Simulation summary

PET-OMat-S (machine-learned potential) predicts that C2Ga13 (R-3m) has an elastic constant C44 of 31.29 GPa, a Voigt-Reuss-Hill Poisson ratio ν_VRH of 0.255, a polycrystalline longitudinal sound velocity of 4.546 km/s, a polycrystalline shear wave velocity of 2.607 km/s and a Debye temperature from elastic constants of 315.1 K.